[r2SCAN] Al2TeSe4 in I4/m: enthalpy of formation = -0.7 eV atom⁻¹
[PBEsol] K₂AsF₅ in I4mm, no. 107: enthalpy of formation = -2.5 eV atom⁻¹